With PET-OMat-S (machine-learned potential), we obtain for a bromine-on-chlorine substitution (Br_Cl) (site 2 of 2) in rhombohedral In2YRbCl6 (#146) (1 out of 24) a substitution energy of 0.53 eV.
With HSE06 hybrid DFT, we obtain for a vanadium-on-germanium substitution (site 2 of 2) in trigonal germanium nitride (#159) (1 out of 12) (remark: doubtful: it includes the strain energy of another functional's geometry) a substitution energy of -1.48 eV.
Calculations on Al substituting for Ga in Ta4GaTe4Se4 (F-43m) (1 in 4) with BEEF-vdW (remark: doubtful: it includes the strain energy of another functional's geometry) yield a substitution energy of -0.19 eV.
With N12, we obtain for a gold-on-zinc substitution (Au_Zn) in stannite ZnCu2SiTe4 (1 out of 4) (remark: doubtful: it includes the strain energy of another functional's geometry) a substitution energy of 0.77 eV.
With r2SCAN meta-GGA, we obtain for a tin-on-aluminum substitution (Sn_Al) (next to 3 Al, 1 Hf and 12 Mn) in trigonal Al3Mn8Hf (#156) (1 out of 9) (remark: doubtful: the cells may be in different spin or electronic states, so their differences needn't come from the stated change) a substitution energy of 1.14 eV.
Calculations on an indium-on-silicon substitution (In_Si) in tetragonal Ga3Pt4Y2Si (#115) (1 out of 4) with HSE06 hybrid DFT yield a substitution energy of 0.75 eV.
With HSE06 hybrid DFT, we obtain for an antimony-on-sulfur substitution (Sb_S) (next to 1 Li) in monoclinic Tl2ThLi2S4 (#12) (1 out of 16) (remark: doubtful: it includes the strain energy of another functional's geometry) a substitution energy of 3.22 eV.
With HSE06 hybrid DFT, we obtain for a germanium-on-indium substitution (Ge_In) (6-fold site) in tetragonal In3S4 (#141) (1 out of 12) (remark: doubtful: this method may have relaxed the cell to another structure than the given one) a substitution energy of 0.38 eV.